First-principles data

SrCaAg3 (Cmcm) was studied in r2SCAN+D3(BJ), where its density of states within about 0.4 eV of the Fermi energy equals 0.446 states/eV per atom. Within GGA-PBEsol, Co substituting for Nb (4-fold site) in γ-Nb4N3 (I4/mmm) (5% Co) is found to have a density of states within about 0.4 eV of the Fermi energy of 0.425 states/eV per atom, a DOS spin polarization near EF of -4.74 %, a M_tot per cell of 1.5 Bohr magnetons and a largest local spin magnetic moment μ_spin of 1.292 Bohr magnetons. Within r²SCAN, Sc incorporated on the Hf sublattice (Sc_{Hf}) in Heusler HfNi2Sn (1/8 substitution) is found to have a density of states within about 0.4 eV of the Fermi energy of 0.510 states/eV per atom. Within BEEF-vdW, ZrAgZnSn (Pmmm) is found to have a density of states within about 0.4 eV of the Fermi energy of 0.374 states/eV per atom.